Simulation summary

## bare Ru(0001), RuO4 adsorbed on a full inhibitor layer of diethyl sulfide (bound by Et2S → C2H5S* + C2H5*; 2.5 per nm²), less one molecule per cell,, 1.57 nm² cell
r²SCAN+rVV10 results
remark: a structure isn't fully relaxed
shortest distance from the molecule's O to the surface's Ru: 1.94 Å
height of the precursor's Ru above the undisturbed layer's top heavy atom: -1.5 Å
net Bader charge of the adsorbed molecule: -1.53 e